Simulation summary

rev-vdW-DF2 run on the reaction MoCl4* → MoCl3* + Cl* on Si-terminated tetragonal MoSi2(112) (remark: the barrier may be too low, as DFT didn't follow the whole path; it probably has a faster way to split) finished: Mo-Cl distance in the transition state (breaking bond) = 3.06 Å, magnitude of the transition state's imaginary frequency (rigid slab) = 66 cm-1, net Bader charge on the adsorbate in the transition state = -1.44 e, zero-point correction to the forward barrier = -0.01 eV